Calculated properties

Crystal & Method & Shortest Zr–Al bond length between adsorbate and surface [angstrom] & Shortest bond from adsorbate Zr to surface Zr [angstrom] & Shortest Br–Al bond length between adsorbate and surface [angstrom] & Shortest H–Al bond length between adsorbate and surface [angstrom] & Longest Zr-Br bond length in the adsorbate [angstrom] & d(Zr–H) in the adsorbate [angstrom] \\
\hline
ZrHBr₃* on Al-terminated D0₂₃ (tI16) ZrAl₃(110) & rev-vdW-DF2 & 2.96 & 2.99 & 2.55 & 1.74 & 2.73 & 2.00 \\